Calculated properties

[DFT (PBEsol)] NaAuF4 (I4/mcm) (remark: doubtful: it includes the strain energy of another functional's geometry): heat of formation = -1.7 eV atom⁻¹
[DFT (PBEsol)] ordered YTa0.5Nb0.5O4 (#71): heat of formation = -3.2 eV atom⁻¹
[DFT (PBEsol)] K2CuCl4 (#123) (remark: not the ground state): heat of formation = -1.4 eV atom⁻¹; vs lab value: K2CuCl4 (phase not stated): formation enthalpy -1104 kJ/mol, or -1.635 eV/atom (single crystal, 298.15 K)
[SevenNet-l3i5 (machine-learned potential)] Fe6CoPt (#123): heat of formation = -0.2 eV atom⁻¹
[DFT (r2SCAN)] TiZr2O6 (#164): heat of formation = -3.5 eV atom⁻¹
[PET-OMAD-S (machine-learned potential)] MoN (#186), initial structure: wurtzite: heat of formation = -0.3 eV atom⁻¹; vs lab value: MoN (phase not stated): formation enthalpy -70 kJ/mol, or -0.363 eV/atom
[DFT (PBE)] Ca3MnReSe7 (I4mm) (remark: doubtful: it includes the strain energy of another functional's geometry): heat of formation = -0.8 eV atom⁻¹
[DFT (PBEsol)] AuNiIn8 (C222): heat of formation = -0.1 eV atom⁻¹